{"compound": "F₁₂K₄NaNi₃", "space_group": "Im3̄m, No. 229", "method": "r2SCAN+U", "average volume per atom [Å³/atom]": 13.2}